Fm-3m GeTe(111) covered by Fm-3m Ni(111); r2SCAN+rVV10; minimum interfacial distance: 2.33 Å; interfacial dipole: 0.73 eV
Si0.59375Ge0.40625/Si on Ge(001); HSE06 with spin–orbit coupling; conduction-band edge of Si above that of Si0.59375Ge0.40625: -0.341 eV; valence-band edge of Si0.59375Ge0.40625 above that of Si: 0.195 eV; calculated band gap Eg of Si0.59375Ge0.40625: 0.614 eV; calculated band gap Eg of Si: 0.469 eV